Simulation summary

Formula; Case; Functional; Remark; Ga 2p chemical shift in binding energy, referenced to the average of all Ga sites in the defect-free film [eV]
a-InGaZnO4 (low density, 5.24 g/cc); "Ga atom (with a share of the trapped electrons; neighbours O at 1.87, 1.89 and 1.92 Å; nearest metal Zn at 2.46 Å; 3.07 Å from the defect) at interstitial H (charge -1; as a hydroxyl; nearest metals Zn at 2.7 Å, In at 2.7 Å, Ga at 3.0 Å, Ga at 3.1 Å and In at 3.2 Å)"; r2SCAN ΔSCF; "not checked against measurements; a learned potential made the glass; metals trap two of the electrons, and in HSE06 such forms are almost never as stable as charge +1; includes a lasting rearrangement of the glass; without the cell's charged background, about 0.2 eV higher per unit of positive charge"; -0.25